DFT results

pyrite-type CdS2, temperature: 900, bands: hse06, carriers: electrons, doping: 19 by strained cells' stresses (r2SCAN+rVV10) -> longitudinal modulus, as AMSET was given it 107 GPa
LiLu2AgMg8S12 [#22] by r²SCAN -> density 3.93 g/cm³, energy above competing phases 22 meV/atom, cohesive energy 4.28 eV/atom
LiMgVO4 [#74], temperature: 300 by Boltzmann equation in r2SCAN+U -> mean lattice thermal conductivity in r2SCAN+U at 300 K 5.50 W/(m K), lattice thermal conductivity in its worst direction at 300 K by the Boltzmann equation in r2SCAN+U 4.16 W/(m K), ratio of the best direction's lattice thermal conductivity to the worst's at 300 K by the Boltzmann equation in r2SCAN+U 1.64, mean width of the phonons, as a share of their frequency, at 300 K by the Boltzmann equation in r2SCAN+U 3.40 %, share of the lattice thermal conductivity that is tunnelling between modes at 300 K by the Boltzmann equation in r2SCAN+U 12.00 %
Ti4C3 [C2/m] by r²SCAN -> net magnetic moment 0.00 μB/atom
KNa2Pb3Mg3In3Se12 [#23] by r²SCAN (remark: without LO-TO splitting) -> highest zone-center phonon frequency 295 cm-1
Pt2SnO6 [#12], (201) surface by r²SCAN (remark: may be polar) -> surface energy 0.48 J/m2
CaRhIr [#74], (001) surface by r²SCAN -> surface energy 1.68 J/m2
BaAg3AlSi [#187], (11-21) surface by GGA-PBEsol -> surface energy 0.65 J/m2
Ca2Sn3O8 [#12] by r²SCAN -> volume 13.9 Å³/atom
Mo2Si2P5 [#160] by r2SCAN+D4 -> formation energy -0.43 eV/atom
Dy3Ga2Sn3 [#189] by r²SCAN -> formation energy -0.73 eV/atom
hexagonal antiperovskite Ba3SbN by r2SCAN+rVV10 -> volume 32.5 Å³/atom
PrAc2RhO7 [#63] by HSE06 (remark: 4f levels left out) -> computed band gap 1.12 eV
Cs3GaO3 [#14] by r²SCAN -> bulk modulus 29 GPa
GaAl2P3 [R3m] by r2SCAN+rVV10 -> bulk modulus 91 GPa
K2Ag [I4/mcm], (111) surface by r²SCAN -> surface energy 0.10 J/m2
Y3AgCuAuTe6 [#143], temperature: 900, bands: hse06, carriers: holes, doping: 19 by r2SCAN's bands fitted to HSE06's (with spin-orbit coupling) -> band gap of the bands used, in HSE06 with spin-orbit coupling 1.22 eV
Ba3GaAl5Si2O16 [#1] by r²SCAN -> volume 15.2 Å³/atom
ThAl2 [#191], spin-orbit: if heavy by the Boltzmann equation for a metal (r2SCAN, scaled by Ziman's formula, with PBEsol's spin-orbit correction) -> phonon-limited resistivity at 77 K by Ziman's formula in r2SCAN, with any correction for spin-orbit coupling 3.71 μΩ cm
Li2In3Sn3 [#164] by r²SCAN -> spin polarisation of the current, negative for the minority spin 0.00 %, lowest plasma frequency of any direction 2.31 eV, highest plasma frequency of any direction 3.25 eV, resistivity times mean free path 35.2 10⁻¹⁶ Ω m², resistivity times mean free path, along the best axis 29.6 10⁻¹⁶ Ω m², resistivity times mean free path, along the worst axis 56.4 10⁻¹⁶ Ω m²
Bi2MgSnSeS4 [P3m1] by r²SCAN -> net magnetic moment 0.00 μB/atom
WRe [#131] by isotropic Eliashberg theory in r2SCAN -> superconducting temperature by isotropic Eliashberg theory in r2SCAN 15.4 K; vs expt.: WRe (tetragonal, P42/mnm): superconducting temperature 5.2 K
rocksalt rubidium hydride by r2SCAN with independent particles and HSE06's gap, where absorption reaches 1 per μm -> photon energy at which absorption reaches 1 per μm 3.91 eV
Li2BC11 [Pmm2] by r²SCAN -> net magnetic moment 0.00 μB/atom